Task: estimate the r²SCAN ΔSCF on r²SCAN+rVV10 geometries result for a surface Si atom (bonded to 3 Co and 2 Si, and to Al of the adsorbate; level with the adsorbate-free surface's top heavy atom; one of 3 alike) beside reacted AlMe3 (split into CH3Al (on Co and Si) and 2 × CH3 (on Si)) on uncovered (111) face of CoSi₂ with a terminal silicon–cobalt–silicon trilayer (coverage 0.91 per nm²) (remark: its lab check passed, but had no case like this; other products may be lower).
Answer: Fermi-referenced Si 2p3/2 XPS binding energy calibrated to a single measured peak 98.71 eV, ΔE_B(Si 2p3/2) relative to the substrate line -0.67 eV, Si 2p3/2 initial-state shift vs. the substrate line -0.49 eV and final-state term of ΔE_B(Si 2p3/2) relative to the substrate peak -0.18 eV

Task: estimate the HSE06 ΔSCF on r²SCAN+rVV10 geometries result for a Si atom (in Cl2Si; bonded to 2 Cl, and to N of the surface) of the adsorbed product of the step N-SiCl3* + H → N-SiCl2* + HCl (earlier: SiCl4 binds at N-H and loses Cl as HCl) on β-Si3N4(0001) with 6.0 NH2 and 6.0 NH per nm² (coverage 0.67 per nm²) (remark: its lab check passed, but had no case like this; the product may have lower forms; less sure, as electrons probably drifted into a level that the hole pulls down).
Answer: binding energy E_b of the silicon 2p3/2 level with respect to the vacuum level of the surface without adsorbates (calibrated to one measured line) 106.53 eV and ΔE_B(Si 2p3/2) relative to the substrate line 1.86 eV

Task: estimate the HSE06 ΔSCF on r²SCAN+rVV10 geometries result for a Si atom (in C3H10NSi; bonded to N and 3 C) of reacted SiMe3(NHSiMe3) (split into C3H9Si (on O) and C3H10NSi (on Hf)) on bare monoclinic HfO2(-111) (coverage 0.76 per nm²) (remark: its lab check passed, but had no case like this; other products may be lower).
Answer: binding energy E_b of the silicon 2p3/2 level with respect to the vacuum level of the surface without adsorbates (calibrated to one measured line) 105.16 eV

Q: What does RPBE ΔSCF on r²SCAN+rVV10 geometries give for a Si atom (in C4H12NSi; bonded to N and 2 C, and to Ti of the surface) of the adsorbed product of the step SiMe2(NMe2)2 → SiMe2(NMe2)* + NMe2* on clean TiN(100) (coverage 0.86 per nm²) (remark: its lab check passed, but had no case like this; the product may have lower forms; the hole is probably overscreened in this small cell)?
A: The Fermi-referenced Si 2p3/2 XPS binding energy calibrated to a single measured peak is 100.05 eV.

Task: estimate the PBEsol ΔSCF on r²SCAN+rVV10 geometries result for a surface Si atom (bonded to 4 Ni and Si, and to Si of the adsorbate; 0.1 Å above the adsorbate-free surface's top heavy atom) beside reacted SiH2Cl2 (split into ClH2Si (on Ni and Si) and Cl (on Si)) on bare NiSi(010), in the setting Pnma, whose b is the shortest axis (coverage 0.89 per nm²) (remark: its lab check passed, but had no case like this; the thin slab distorts; the surface is metastable, as it has a lower form; other products may be lower).
Answer: Fermi-referenced Si 2p3/2 XPS binding energy calibrated to a single measured peak 99.37 eV and ΔE_B(Si 2p3/2) relative to the substrate line -0.39 eV

Q: What does HSE06 ΔSCF on r²SCAN+rVV10 geometries give for a surface Si atom (bonded to H and 3 Si; 0.9 Å below the adsorbate-free surface's top heavy atom) beside reacted Cl2 (split into 2 × Cl (on Si)) on Si(111) slab with every first-layer Si singly terminated by H (coverage 0.87 per nm²) (remark: other products may be lower)?
A: The binding energy E_b of the silicon 2p3/2 level with respect to the vacuum level of the surface without adsorbates (calibrated to one measured line) is 104.13 eV and the ΔE_B(Si 2p3/2) relative to the substrate line is 0.07 eV.

Task: estimate the r²SCAN ΔSCF on r²SCAN+rVV10 geometries result for a surface Si atom (bonded to Si and 2 Ge, and to Cl of the adsorbate; 0.4 Å below the adsorbate-free surface's top heavy atom) beside reacted MoO2Cl2 (split into ClMoO2 (on Ge and Si) and Cl (on Si)) on uncovered (100) face of Si₀.₅Ge₀.₅, reconstructed into asymmetric dimers with primitive (2×2) periodicity (coverage 0.82 per nm²) (remark: its lab check passed, but had no case like this; one random arrangement of the alloy; other products may be lower).
Answer: binding energy E_b of the silicon 2p3/2 level with respect to the vacuum level of the surface without adsorbates (calibrated to one measured line) 104.68 eV, ΔE_B(Si 2p3/2) relative to the substrate line 0.47 eV, Si 2p3/2 initial-state shift vs. the substrate line 0.32 eV and final-state term of ΔE_B(Si 2p3/2) relative to the substrate peak 0.15 eV

Q: What does r²SCAN ΔSCF on r²SCAN+rVV10 geometries give for a surface Si atom (bonded to 4 O, and to N of the adsorbate; 1.5 Å below the adsorbate-free surface's top heavy atom) beside intact adsorbed aniline on dried amorphous SiO2, with strained, exposed Si and 1.4 free OH per nm² (coverage 0.69 per nm²) (remark: its lab check passed, but had no case like this; one small patch, and a learned potential made the glass; the surface is metastable, as it has a lower form)?
A: The binding energy E_b of the silicon 2p3/2 level with respect to the vacuum level of the surface without adsorbates (calibrated to one measured line) is 109.24 eV, the ΔE_B(Si 2p3/2) relative to the substrate line is 0.43 eV, the Si 2p3/2 initial-state shift vs. the substrate line is 0.74 eV and the final-state term of ΔE_B(Si 2p3/2) relative to the substrate peak is -0.31 eV.

Q: What does PBEsol ΔSCF on r²SCAN+rVV10 geometries give for a Si atom (in SiH; bonded to H, and to 3 Ru of the surface) of the adsorbed product of the step SiH3* → SiH2* + H* (earlier: SiH4 dissociates at its bond to H) on pristine Ru(0001) (coverage 0.99 per nm²) (remark: its lab check passed, but had no case like this; the product may have lower forms)?
A: The Fermi-referenced Si 2p3/2 XPS binding energy calibrated to a single measured peak is 99.01 eV.

Task: estimate the RPBE ΔSCF on r²SCAN+rVV10 geometries result for a Si atom (in C3H9Si; bonded to 3 C, and to Ir of the surface) of reacted SiMe3Cl (split into C3H9Si (on Ir) and Cl (on Ir)) on bare Ir(111) (coverage 0.98 per nm²) (remark: its lab check passed, but had no case like this; other products may be lower).
Answer: Fermi-referenced Si 2p3/2 XPS binding energy calibrated to a single measured peak 98.92 eV

Q: What does PBEsol ΔSCF on r²SCAN+rVV10 geometries give for a surface Si atom (bonded to 2 Si and 3 Ti, and to N of the adsorbate; 0.1 Å above the adsorbate-free surface's top heavy atom) beside intact adsorbed NH2 on bare C54-phase TiSi₂(001) (coverage 0.64 per nm²) (remark: its lab check passed, but had no case like this; the thin slab distorts; the surface is metastable, as it has a lower form)?
A: The Fermi-referenced Si 2p3/2 XPS binding energy calibrated to a single measured peak is 99.89 eV and the ΔE_B(Si 2p3/2) relative to the substrate line is 0.73 eV.

Task: estimate the HSE06 ΔSCF on r²SCAN+rVV10 geometries result for a Si atom (bonded to O and 3 C) of gaseous ethoxytrimethylsilane (SiMe3(OEt)) (isolated molecule).
Answer: Si 2p3/2 BE (vs. E_vac, one-point calibration to experiment) 106.27 eV and Si 2p3/2 chemical shift referenced to the silicon atom bonded to 4 H in the free SiH₄ molecule -0.83 eV

Task: estimate the HSE06 ΔSCF on r²SCAN+rVV10 geometries result for a Si atom (bonded to 2 H and 2 N) of gaseous bis(tert-butylamino)silane (SiH2(NHtBu)2) (isolated molecule).
Answer: Si 2p3/2 BE (vs. E_vac, one-point calibration to experiment) 106.31 eV and Si 2p3/2 chemical shift referenced to the silicon atom bonded to 4 H in the free SiH₄ molecule -0.79 eV

Q: What does PBEsol ΔSCF on r²SCAN+rVV10 geometries give for a Si atom (bonded to 3 H, and to 2 Cu of the surface; one of 2 alike) of intact adsorbed Si3H8 on pristine Cu(111) (coverage 1.14 per nm²) (remark: its lab check passed, but had no case like this; partly dissociated, with a bond stretched by over 18%)?
A: The Fermi-referenced Si 2p3/2 XPS binding energy calibrated to a single measured peak is 99.86 eV.

Q: What does HSE06 ΔSCF on r²SCAN+rVV10 geometries give for a Si atom (in SiH3; bonded to 3 H, and to O of the surface) of reacted SiH3Cl (split into SiH3 (on O) and Cl (on Al)) on clean (0001) face of Al₂O₃ in the alpha phase (coverage 0.73 per nm²) (remark: its lab check passed, but had no case like this; other products may be lower)?
A: The binding energy E_b of the silicon 2p3/2 level with respect to the vacuum level of the surface without adsorbates (calibrated to one measured line) is 106.46 eV.

Task: estimate the HSE06 ΔSCF on r²SCAN+rVV10 geometries result for amorphous Si2N2O with 1.7 NH2, 3.4 OH and 3.4 NH per nm² (remark: its lab check passed, but had no case like this; one small patch, and a learned potential made the glass; the surface is metastable, as it has a lower form).
Answer: bulk-like Si 2p3/2 binding energy at about 5 Å depth (vacuum-level reference, calibrated using one measured line) 106.70 eV, bulk-like N 1s binding energy at about 5 Å depth (vacuum-level reference, calibrated using one measured line) 402.26 eV and bulk-like O 1s binding energy at about 5 Å depth (vacuum-level reference, calibrated using one measured line) 536.32 eV